Formula; Symmetry; Functional; Result
Ca2MgSb2; #36; r2SCAN+rVV10 shifted to the HSE06 gap; "refractive index in the long-wavelength limit 3.05; high-frequency dielectric constant 9.28; 589 nm refractive index 3.72; long-wavelength Δn 0.083; 589 nm birefringence 0.218; photon energy hν at the 1 per micron onset of direct absorption 1.75 eV"
RbNaY2Cl8; #10; r2SCAN+rVV10 shifted to the HSE06 gap; "refractive index in the long-wavelength limit 1.67; high-frequency dielectric constant 2.78; 589 nm refractive index 1.69; long-wavelength Δn 0.069; 589 nm birefringence 0.076; Abbe number (ν_d) 40"
Ba2LaSbO6; R-3; r2SCAN shifted to the HSE06 gap; "refractive index in the long-wavelength limit 1.94; high-frequency dielectric constant 3.76; 589 nm refractive index 1.97; long-wavelength Δn 0.018; 589 nm birefringence 0.019; Abbe number (ν_d) 43"
Na3NpF7; #8; r2SCAN shifted to the HSE06 gap; "refractive index in the long-wavelength limit 1.42; high-frequency dielectric constant 2.03; 589 nm refractive index 1.43; long-wavelength Δn 0.019; 589 nm birefringence 0.021; Abbe number (ν_d) 74"
Rb2K4Zn2O5; #12; r2SCAN shifted to the HSE06 gap; "refractive index in the long-wavelength limit 1.71; high-frequency dielectric constant 2.94; 589 nm refractive index 1.77; long-wavelength Δn 0.072; 589 nm birefringence 0.104; Abbe number (ν_d) 15"
BaH6F8; #190; r2SCAN shifted to the HSE06 gap; "refractive index in the long-wavelength limit 1.37; high-frequency dielectric constant 1.89; 589 nm refractive index 1.38; long-wavelength Δn 0.004; 589 nm birefringence 0.004; Abbe number (ν_d) 120"
CsRb2NpF6; #12; r2SCAN shifted to the HSE06 gap; "refractive index in the long-wavelength limit 1.46; high-frequency dielectric constant 2.14; 589 nm refractive index 1.48; long-wavelength Δn 0.023; 589 nm birefringence 0.043; photon energy hν at the 1 per micron onset of direct absorption 4.39 eV"
Li2TlCuCl4; #63; r2SCAN shifted to the HSE06 gap; "refractive index in the long-wavelength limit 1.92; high-frequency dielectric constant 3.70; 589 nm refractive index 1.98; long-wavelength Δn 0.094; 589 nm birefringence 0.120; Abbe number (ν_d) 20"
Cu2MoTe4; #121; r2SCAN+rVV10 shifted to the HSE06 gap; "refractive index in the long-wavelength limit 3.65; high-frequency dielectric constant 13.3; 589 nm refractive index 4.04; long-wavelength Δn 0.109; 589 nm birefringence 0.123; photon energy hν at the 1 per micron onset of direct absorption 1.04 eV"
Ba3CrO5; I4/mcm; r2SCAN+U shifted to the HSE06 gap; "refractive index in the long-wavelength limit 1.96; high-frequency dielectric constant 3.84; 589 nm refractive index 2.01; long-wavelength Δn 0.030; 589 nm birefringence 0.043; Abbe number (ν_d) 26"
BaAu2SnS4; #20; r2SCAN+rVV10 shifted to the HSE06 gap; "refractive index in the long-wavelength limit 2.65; high-frequency dielectric constant 7.00; 589 nm refractive index 2.97; long-wavelength Δn 0.257; 589 nm birefringence 0.324; photon energy hν at the 1 per micron onset of direct absorption 1.87 eV"
KNaPb2F6; #14; r2SCAN shifted to the HSE06 gap; "refractive index in the long-wavelength limit 1.65; high-frequency dielectric constant 2.73; 589 nm refractive index 1.68; long-wavelength Δn 0.025; 589 nm birefringence 0.027; Abbe number (ν_d) 34"
Zn2V3O8; P63mc; r2SCAN+U shifted to the HSE06 gap; "refractive index in the long-wavelength limit 2.37; high-frequency dielectric constant 5.61; 589 nm refractive index 2.62; long-wavelength Δn 0.335; 589 nm birefringence 0.526; photon energy hν at the 1 per micron onset of direct absorption 2.41 eV"
Rb2CaCeO4; #10; r2SCAN shifted to the HSE06 gap; "refractive index in the long-wavelength limit 1.85; high-frequency dielectric constant 3.43; 589 nm refractive index 1.89; long-wavelength Δn 0.134; 589 nm birefringence 0.150; Abbe number (ν_d) 30"
Li2PaTe3; C2/m; r2SCAN+rVV10 shifted to the HSE06 gap; "refractive index in the long-wavelength limit 2.63; high-frequency dielectric constant 6.90; 589 nm refractive index 2.83; long-wavelength Δn 0.081; 589 nm birefringence 0.087; photon energy hν at the 1 per micron onset of direct absorption 1.99 eV"
BaFe2Nb2(PO4)6; #14; r2SCAN+U shifted to the HSE06 gap; "refractive index in the long-wavelength limit 1.78; high-frequency dielectric constant 3.16; 589 nm refractive index 1.82; long-wavelength Δn 0.017; 589 nm birefringence 0.018; Abbe number (ν_d) 24"
MgWO3(TeO3); R3; r2SCAN+rVV10 shifted to the HSE06 gap; "refractive index in the long-wavelength limit 2.03; high-frequency dielectric constant 4.13; 589 nm refractive index 2.09; long-wavelength Δn 0.203; 589 nm birefringence 0.224; Abbe number (ν_d) 25"
Fr2Li3Br5; C2/m; r2SCAN+rVV10 shifted to the HSE06 gap; "refractive index in the long-wavelength limit 1.73; high-frequency dielectric constant 2.99; 589 nm refractive index 1.76; long-wavelength Δn 0.014; 589 nm birefringence 0.015; Abbe number (ν_d) 38"
CoPa2SnO8; #65; r2SCAN+U shifted to the HSE06 gap; "refractive index in the long-wavelength limit 2.06; high-frequency dielectric constant 4.25; 589 nm refractive index 2.11; long-wavelength Δn 0.139; 589 nm birefringence 0.146; Abbe number (ν_d) 31"
C16H11N5S2; P-1; r2SCAN+rVV10 shifted to the HSE06 gap; "refractive index in the long-wavelength limit 2.00; high-frequency dielectric constant 4.01; 589 nm refractive index 2.15; long-wavelength Δn 0.609; 589 nm birefringence 0.836; photon energy hν at the 1 per micron onset of direct absorption 2.84 eV"
CsHBr2; #140; r2SCAN+rVV10 shifted to the HSE06 gap; "refractive index in the long-wavelength limit 1.71; high-frequency dielectric constant 2.91; 589 nm refractive index 1.74; long-wavelength Δn 0.131; 589 nm birefringence 0.144; Abbe number (ν_d) 34"
Na2Zn2O3; P21/c; r2SCAN shifted to the HSE06 gap; "refractive index in the long-wavelength limit 1.80; high-frequency dielectric constant 3.26; 589 nm refractive index 1.88; long-wavelength Δn 0.040; 589 nm birefringence 0.046; photon energy hν at the 1 per micron onset of direct absorption 2.77 eV"
MgHgS2; #156; r2SCAN shifted to the HSE06 gap; "refractive index in the long-wavelength limit 2.58; high-frequency dielectric constant 6.67; 589 nm refractive index 2.92; long-wavelength Δn 0.311; 589 nm birefringence 0.566; photon energy hν at the 1 per micron onset of direct absorption 1.80 eV"
MgCr2V2S8; Imm2; r2SCAN shifted to the HSE06 gap; "refractive index in the long-wavelength limit 3.37; high-frequency dielectric constant 11.3; 589 nm refractive index 3.20; long-wavelength Δn 0.428; 589 nm birefringence 0.272; photon energy hν at the 1 per micron onset of direct absorption 0.79 eV"
Cs2PaS3; #12; r2SCAN+rVV10 shifted to the HSE06 gap; "refractive index in the long-wavelength limit 2.04; high-frequency dielectric constant 4.17; 589 nm refractive index 2.12; long-wavelength Δn 0.043; 589 nm birefringence 0.047; photon energy hν at the 1 per micron onset of direct absorption 2.74 eV"
CsRb2Pb2F7; #12; r2SCAN shifted to the HSE06 gap+SOC; "refractive index in the long-wavelength limit 1.63; high-frequency dielectric constant 2.66; 589 nm refractive index 1.67; long-wavelength Δn 0.006; 589 nm birefringence 0.006; Abbe number (ν_d) 24"
C11H18F3NO3; #11; r2SCAN+rVV10 shifted to the HSE06 gap; "refractive index in the long-wavelength limit 1.53; high-frequency dielectric constant 2.34; 589 nm refractive index 1.54; long-wavelength Δn 0.071; 589 nm birefringence 0.076; Abbe number (ν_d) 69"
stillwellite-type PbBPO5; -; r2SCAN shifted to the HSE06 gap+SOC; "refractive index in the long-wavelength limit 1.85; high-frequency dielectric constant 3.44; 589 nm refractive index 1.89; long-wavelength Δn 0.028; 589 nm birefringence 0.030; Abbe number (ν_d) 40"
KBaIrH6; F-43m; r2SCAN shifted to the HSE06 gap+SOC; "refractive index in the long-wavelength limit 1.87; high-frequency dielectric constant 3.48; 589 nm refractive index 1.91; Abbe number (ν_d) 30; photon energy hν at the 1 per micron onset of direct absorption 4.77 eV; calculated offset of the absorption onset above the band gap 0.75 eV"
KLiPa2S5; #140; r2SCAN shifted to the HSE06 gap; "refractive index in the long-wavelength limit 3.39; high-frequency dielectric constant 11.5; 589 nm refractive index 2.03; long-wavelength Δn 1.348; 589 nm birefringence 0.696; photon energy hν at the 1 per micron onset of direct absorption 0.83 eV"
KLi2PS4; #121; r2SCAN shifted to the HSE06 gap; "refractive index in the long-wavelength limit 2.02; high-frequency dielectric constant 4.07; 589 nm refractive index 2.08; long-wavelength Δn 0.023; 589 nm birefringence 0.025; Abbe number (ν_d) 24"
K4ZnPu3O12; #229; r2SCAN shifted to the HSE06 gap; "refractive index in the long-wavelength limit 2.40; high-frequency dielectric constant 5.77; 589 nm refractive index 3.64; photon energy hν at the 1 per micron onset of direct absorption 2.09 eV; calculated offset of the absorption onset above the band gap 0.00 eV; photon energy hν at the 10 per micron onset of direct absorption 2.12 eV"